{"formula": "LaNi3In2", "sg": "P6/mmm", "xc": "r²SCAN", "magnetic moment [μB/atom]": 0.00}
{"formula": "Ga4Ti7O20", "sg": "C2/m", "xc": "r²SCAN", "magnetic moment [μB/atom]": 0.00}
{"formula": "36H-carborundum", "xc": "r²SCAN", "magnetic moment [μB/atom]": 0.00}
{"formula": "MgHg2ZnS4", "sg": "Pmn21", "xc": "r²SCAN", "magnetic moment [μB/atom]": 0.00}
{"formula": "Zn3SiO4(O2)", "sg": "C2221", "xc": "r²SCAN", "magnetic moment [μB/atom]": 0.00}
{"formula": "Y2O2(O2)", "sg": "P21/c", "xc": "r²SCAN", "magnetic moment [μB/atom]": 0.00}
{"formula": "Ta2Ni2RuSi", "sg": "Cmcm", "xc": "r²SCAN", "magnetic moment [μB/atom]": 0.00}
{"formula": "CaF2-type nickel disilicide", "xc": "r²SCAN", "magnetic moment [μB/atom]": 0.00}